{"compound": "bare Rh(111)", "system": "surface Rh atom (bonded to H and 9 Rh, and to C of the adsorbate; level with the adsorbate-free surface's top heavy atom) beside intact adsorbed MgCp2, coverage 1.01 per nm²", "method": "PBEsol ΔSCF on r2SCAN+rVV10 geometries", "remark": "its lab check passed, but had no case like this; partly dissociated, with a bond stretched by over 18%; at best metastable, as a reacted form is lower", "Rh 3d5/2 BE (vs. E_F, one-point calibration to experiment) [eV]": 306.92, "XPS chemical shift of Rh 3d5/2 from the substrate component [eV]": -0.30}